{"compound": "tetragonal ordered Ta0.5Nb0.5C", "space_group": "No. 123", "method": "r2SCAN", "remark": "doubtful: it includes the strain energy of another functional's geometry", "E_form [eV atom⁻¹]": -0.72}
{"compound": "tetragonal Bi4MoFeCa2", "space_group": "No. 115", "method": "MACE-MPA-0 (machine-learned potential)", "E_form [eV atom⁻¹]": -0.07}
{"compound": "trigonal Cd2AsI", "space_group": "No. 156", "method": "PBEsol", "E_form [eV atom⁻¹]": -0.25}
{"compound": "B2 LaTe", "method": "PBEsol", "E_form [eV atom⁻¹]": -1.51, "expt.": "LaTe (Fm-3m): formation enthalpy -279.2 kJ/mol (298 K, Knudsen effusion mass spectrometry)"}
{"compound": "2H-WSSe", "method": "PET-MAD-S 1.6 (machine-learned potential)", "remark": "doubtful: it includes the strain energy of another functional's geometry", "E_form [eV atom⁻¹]": -0.76}
{"compound": "pyrite-type PdS2", "space_group": "No. 205", "method": "PET-OMat-S (machine-learned potential)", "E_form [eV atom⁻¹]": -0.23, "expt.": "PdS2 (Pbca): formation enthalpy -18.7 kcal/mol (298 K)"}
{"compound": "HfV3Si8", "space_group": "Amm2", "method": "PBEsol", "E_form [eV atom⁻¹]": -0.42}
{"compound": "ZrSiO4", "space_group": "P4/nbm", "method": "SevenNet-0 (machine-learned potential)", "E_form [eV atom⁻¹]": -2.99, "expt.": "ZrSiO4 (phase not stated): formation enthalpy -2033 kJ/mol (298 K)"}
{"compound": "cubic PtAl3Ni4", "space_group": "No. 229", "method": "PBEsol", "E_form [eV atom⁻¹]": -0.59}
{"compound": "orthorhombic CoPdSi", "space_group": "No. 38", "method": "PET-OMat-S (machine-learned potential)", "E_form [eV atom⁻¹]": -0.43}
{"compound": "Hf2SnSe6", "space_group": "Immm", "method": "PBEsol", "remark": "doubtful: it includes the strain energy of another functional's geometry", "E_form [eV atom⁻¹]": -0.72}
{"compound": "Sn4Se5Te3", "space_group": "Pm", "method": "MS2", "remark": "doubtful: it includes the strain energy of another functional's geometry", "E_form [eV atom⁻¹]": -0.20}
{"compound": "hexagonal Bi3NiTb5", "space_group": "No. 189", "method": "PBE", "E_form [eV atom⁻¹]": -0.69}
{"compound": "tetragonal Ni2Ru3CoSi3", "space_group": "No. 119", "method": "PBEsol", "E_form [eV atom⁻¹]": 0.01}
{"compound": "orthorhombic ordered In0.5Ga0.5N", "space_group": "No. 46", "method": "vdW-DF-C09", "remark": "doubtful: it includes the strain energy of another functional's geometry", "E_form [eV atom⁻¹]": -0.42}
{"compound": "trigonal Al3B3N5As", "space_group": "No. 156", "method": "rev-vdW-DF2", "E_form [eV atom⁻¹]": -0.29}
{"compound": "Cr3MnGaIn", "space_group": "P4mm", "method": "PET-OMat-S (machine-learned potential)", "E_form [eV atom⁻¹]": 0.11}
{"compound": "orthorhombic Sn3Hf2O10", "space_group": "No. 65", "method": "r2SCAN", "E_form [eV atom⁻¹]": -2.61}
{"compound": "hexagonal Ca3S2Se", "space_group": "No. 187", "method": "PBEsol", "E_form [eV atom⁻¹]": -2.08}
{"compound": "cubic ScLu4LiS8", "space_group": "No. 216", "method": "optB88-vdW", "E_form [eV atom⁻¹]": -2.20}
{"compound": "monoclinic Ni3CoGe2Si2", "space_group": "No. 6", "method": "LDA", "remark": "doubtful: it includes the strain energy of another functional's geometry", "E_form [eV atom⁻¹]": -0.39}
{"compound": "Sm4Fe5Ni3", "space_group": "P63/mmc", "method": "PBE", "E_form [eV atom⁻¹]": -0.12}
{"compound": "orthorhombic ordered RbGe0.5Sn0.5I0.5Br2.5", "space_group": "No. 47", "method": "PBEsol", "E_form [eV atom⁻¹]": -1.21}
{"compound": "orthorhombic SnCu2Co", "space_group": "No. 59", "method": "PBE", "E_form [eV atom⁻¹]": 0.14}